compound, symmetry, case, method, remark, result
Co6TaGeSi, "P-6, No. 174", in the ferromagnetic phase, DFT-PBE, -, magnetic moment 0.34 μB per atom
GaAl2NP2, "I-4m2, No. 119", -, DFT-PBE, -, electron effective mass 0.11 electron masses
TaNb2W3C5, "Cm, No. 8", "(010) biaxial strain, ε = -1%", DFT-PBEsol, -, volume 11.3 Å³ per atom
LiH, "Fm-3m, No. 225", +1% [111] uniaxial strain, DFT-PBEsol, -, theoretical band gap 2.76 eV
alpha-TeVO4, -, +1.5% [100] uniaxial strain, DFT-PBE, doubtful, electron effective mass 2.46 electron masses
Ni2AsBr, "P-6m2, No. 187", -, DFT (r2SCAN), -, volume 16.4 Å³ per atom
VWCN, "P3m1, No. 156", -, DFT-PBEsol, -, "density of states within about 0.2 eV of the Fermi level 0.206 states/eV per atom; mean Fermi velocity 2.757 10⁵ m/s; Drude plasma energy (mean over directions) 2.144 eV; Drude plasma energy (in the basal plane) 2.209 eV; Drude plasma energy (along c) 2.009 eV; resistivity times mean free path, ρλ (mean over directions) 32.11 10⁻¹⁶ Ω m²"
RbKPtI6, "F-43m, No. 216", -, DFT-PBEsol, without LO-TO splitting, highest zone-center phonon 185 cm⁻¹
body-centered cubic Pt, -, -, DFT (LDA), -, density of states within about 0.2 eV of the Fermi level 0.959 states/eV per atom; mean Fermi velocity 6.826 10⁵ m/s
LiMnRhO4, Imma, -1% uniaxial strain along [100], PET-OMat-S (machine-learned potential), -, "energy relative to the unstrained cell 0.585 meV/atom; uniaxial stress, positive in tension -1.790 GPa"
Hg2PbS2Se, "I-4m2, No. 119", -, DFT-PBEsol, -, volume 29.6 Å³ per atom
CoMo, "Pm-3m, No. 221", -, DFT-PBE, doubtful: the cell is unstable against strain in DFT, elastic constant C11 177.6 GPa; elastic constant C12 252.8 GPa; elastic constant C44 112.2 GPa
ZnSnS2, "Pm, No. 6", -, DFT-PBEsol, -, electron effective mass 0.28 electron masses
In2GaSe2S2, "P3m1, No. 156", pressure: 2 GPa, PBE+D3(BJ), -, volume 24.3 Å³ per atom
LaF3, Pnma, -, PET-OMat-S (machine-learned potential), -, lowest optical phonon at the zone centre (negative if imaginary) 75.06 cm⁻¹
InGaBSb3, "Imm2, No. 44", -, PET-MAD-S 1.6 (machine-learned potential), -, shear modulus (Hill average) 30.65 GPa; Young's modulus (Hill average) 78.13 GPa; Poisson's ratio (Hill average) 0.275; Vickers hardness (empirical estimate) 4.628 GPa; longitudinal speed of sound in a polycrystal 4.119 km/s; transverse speed of sound in a polycrystal 2.296 km/s